Calculated properties

According to PET-MAD-S 1.6 (machine-learned potential), tetragonal SnGeSi5C (I-4, #82) has a Hill shear modulus of 64.17 GPa, a Young's modulus E in the Hill approximation of 156.7 GPa, an elastic constant C11 of 158.2 GPa, an elastic constant C12 of 58.73 GPa, an elastic constant C13 of 63.89 GPa and an elastic constant C33 of 154.6 GPa.
According to DFT-HSE06, Sn substituting for Ge (site 2 of 3) in LaYRh2Ge4 (C2/m) (1 in 16) has an electronic DOS in a window of about ±0.4 eV centered on the Fermi energy of 0.296 states/eV per atom.
According to PET-OMat-S (machine-learned potential), tetragonal YCu2Ga2 (P4/nmm, #129) has a lowest optical phonon frequency at Γ (imaginary shown as negative) of 60.84 cm^-1.
According to mTASK, neutral Vac_Nb in monoclinic PtNb2S4Se2 (C2/m, #12) (27-atom cell) has an electronic DOS in a window of about ±0.4 eV centered on the Fermi energy of 0.181 states/eV per atom.
At the DFT-r2SCAN level, neutral Vac_N (site 1 of 2) in orthorhombic Hf2Nb2CN2 (Imm2, #44) (35-atom cell) shows a mean outward relaxation of the nearest neighbours around the defect of 0.055 Å and a largest displacement of a host atom of 0.069 Å.
At the DFT-r2SCAN level, the tetragonal CaY2Cu(110) surface (P4/mmm, #123) (12.4 Å film) shows a vacuum work function of 2.96 eV.
At the OFR2 level, a neutral Ga-on-As antisite (site 2 of 3) in In4Ga2As3Sb3 (Pm) (24-atom cell) shows an electronic DOS in a window of about ±0.4 eV centered on the Fermi energy of 0.196 states/eV per atom.
According to DFT-HSE06, Pd_Cu in orthorhombic Pt5Cu2Ga (Pbam, #55) (1 in 8) has a substitution energy E_sub of 0.30 eV.
At the SOGGA11 level, NiCu2Sn2Sb2 (Cm) shows an electronic DOS in a window of about ±0.4 eV centered on the Fermi energy of 0.409 states/eV per atom.
According to B1WC, neutral Vac_O in tetragonal LiOH (P4/nmm, #129) (24-atom cell) has a computed maximum gap around the Fermi energy of 5.580 eV and a computed highest occupied to lowest unoccupied eigenvalue gap of 5.580 eV.
According to DFT-PBEsol, trigonal PtCu2Al2 (P3m1, #156) has a lowest optical phonon frequency at Γ (imaginary shown as negative) of 103.5 cm^-1.
At the DFT-PBEsol level, the (010) surface of AgInSe2 (Pna21) (8.5 Å film) shows a VBM depth below vacuum of 5.52 eV.